| formula | system | functional | remark | result |
|---|---|---|---|---|
| a Si dangling bond (backed by three Si) near the interface of Al2O3 on Si(001) | 0.5 Å into the Si from interface 2, the lower (001) face of Si against Al2O3, total charge +1, reaction: Si-H + H in a bond of the channel → bare Si + H2 | HISS | one path at one site in one model; the same calculation in HSE06 missed its lab check | energy of the initial state with respect to a lone neutral dangling bond, a free H2 molecule and a hole at the Si VBM -0.62 eV; transition state (TS) energy with the noninteracting neutral dangling bond, H2 gas molecule and Si valence-band-edge hole as the reference 0.35 eV; ΔE of the final state (reference: dangling bond alone at q = 0, free H2, one hole at the Si VBM) -0.22 eV |
| threefold-coordinated Si atom with one dangling bond and three Si neighbours, near the interface between SiO2 and Si(001) (model no. 3) | 0.8 Å into the Si from interface 2, total charge +1, reaction: Si-H + H on an anion → bare Si + H2 | HSE06 | one path at one site in one model; the H2 is bound to the site; the reactants have a lower arrangement; this method missed its lab check | energy of the initial state with respect to a lone neutral dangling bond, a free H2 molecule and a hole at the Si VBM 0.08 eV |
| a Si dangling bond (backed by two Si and one O) near the interface of HfSiO4 on Si(001) | 0.6 Å into the Si from interface 2, the lower (001) face of Si against HfSiO4, total charge +1, reaction: Si-H + H on an anion → bare Si + H2 | HISS | one path at one site in one model; the reactants have a lower arrangement; the same calculation in HSE06 missed its lab check | energy of the initial state with respect to a lone neutral dangling bond, a free H2 molecule and a hole at the Si VBM -1.16 eV |